{"compound": "Sc2HfN3", "space_group": "P63/mmc", "method": "r2SCAN", "site magnetic moment (max.) [μ_B]": 0.13, "spontaneous magnetization [T]": 0.08, "absolute spin polarisation at the Fermi level [%]": 3}